monoclinic hafnium(IV) oxide in P2_1/c, magnesium-tantalum pair (Mg_Hf–Ta_Hf), q = 0, S = 1/2, approximately C1 symmetry
functional: DD-PBE0 on HSE06 geometries
remark: this charge is never the stable one
total spin population on the Hf atoms: -0.03 electrons
total spin population on the Mg atoms: 0.00 electrons
total spin population on the O atoms: 1.03 electrons
total spin population on the Ta atoms: 0.00 electrons

hafnium zirconate (HfZrO4) in Pc, tantalum substitutional on hafnium (Ta_Hf), ferroelectric orthorhombic phase with alternating (001) planes of Hf and Zr, q = -2, S = 1/2, near-C1 symmetry
functional: r2SCAN on HSE06 geometries
remark: this charge is never the stable one
total spin population on the Hf atoms: 0.11 electrons
total spin population on the O atoms: 0.26 electrons
total spin population on the Ta atoms: 0.57 electrons
total spin population on the Zr atoms: 0.06 electrons